Computed values

HSE06 on r2SCAN geometries predicts that the recoil ejection of OH from the surface of rearranged form of bare monoclinic HfO2(001), then modified (added HCl: 0.9 per nm²) (kick along the outward normal to the group OH as a whole, which has 2 O-Hf bonds to the surface and whose O lies 0.94 Å below the highest atom, 1.06 nm² cell at 0 K) (remark: not checked against measurements) has a frozen-atom removal energy (to take neutral OH far away with every atom frozen) of 6.21 eV.
r²SCAN gives the recoil ejection of Si from the surface of bare Si(111), with adatoms and rest atoms (2×2) (kick along the outward normal to the Si atom, which has 4 Si-Si bonds to the surface and is outermost, 1.54 nm² cell at 0 K) (remark: this method missed its lab check on differences between elements' cohesive energies) a frozen-atom removal energy (to take neutral Si far away with every atom frozen) of 6.00 eV.
r2SCAN+rVV10 on r2SCAN geometries predicts that the recoil ejection of AlO from the surface of O/Al(110) at a coverage of 2.2 atoms/nm² (kick along the outward normal to the group AlO as a whole with ligands that it shared with its neighbours, which has 6 Al-Al, 1 Al-O and 2 O-Al bonds to the surface and whose Al lies 1.29 Å below the highest atom, 0.90 nm² cell at 0 K) (remark: the same calculation in r2SCAN missed its lab check on differences between elements' cohesive energies) has a frozen-atom removal energy (to take neutral AlO far away with every atom frozen) of 7.58 eV.
RPBE on r2SCAN geometries predicts that the recoil ejection of NH3 from the surface of reconstructed amorphous Si3N4 with NH2 and NH, plus 5.2 HF per nm² (kick along the outward normal to the group NH3 as a whole, which has no covalent bonds to the surface and whose N lies 2.21 Å below the highest atom, 1.16 nm² cell at 0 K) (remark: not checked against measurements; a learned potential made the glass) has a frozen-atom removal energy (to take neutral NH3 far away with every atom frozen) of 0.20 eV.
HSE06 on r2SCAN geometries predicts that the recoil ejection of OH from the surface of hydroxylated α-Al2O3(0001), with 5.1 terminal OH and 5.1 bridging OH per nm² (kick along the outward normal to the group OH as a whole, which has 1 O-Al bond to the surface and whose O lies 0.61 Å below the highest atom, 1.37 nm² cell at 0 K) (remark: not checked against measurements) has a frozen-atom removal energy (to take neutral OH far away with every atom frozen) of 5.84 eV.
r2SCAN+rVV10 on r2SCAN geometries predicts that the recoil ejection of F from the surface of initially bare TiN(100), then modified (N replaced by 3 F: 2.8 per nm²) (kick along the outward normal to the F atom, which has 4 F-Ti bonds to the surface and lies 2.13 Å below the highest atom, 0.71 nm² cell at 0 K) (remark: not checked against measurements) has a frozen-atom removal energy (to take neutral F far away with every atom frozen) of 6.28 eV.
HSE06 on r2SCAN geometries predicts that the recoil ejection of H3O from the surface of α-cristobalite SiO2(101) with a single-silanol density of 4.9 nm⁻², plus 2.5 HCl/nm² (kick along the outward normal to the group H3O as a whole, which has no covalent bonds to the surface and whose O lies 0.99 Å below the highest atom, 1.63 nm² cell at 0 K) (remark: not checked against measurements; it's an ion on the surface but leaves neutral, so this includes moving an electron) has a frozen-atom removal energy (to take neutral H3O far away with every atom frozen) of 6.47 eV.
r2SCAN+rVV10 on r2SCAN geometries gives the recoil ejection of SiCl from the surface of H-terminated Si0.5Ge0.5(100)-(2×1), one H per dimer atom, with Cl replacing H at 1.6 nm⁻² (kick along the outward normal to the group SiCl as a whole, which has 3 Si-Ge bonds to the surface and whose Si lies 1.94 Å below the highest atom, 1.22 nm² cell at 0 K) (remark: not checked against measurements) a frozen-atom removal energy (to take neutral SiCl far away with every atom frozen) of 6.07 eV.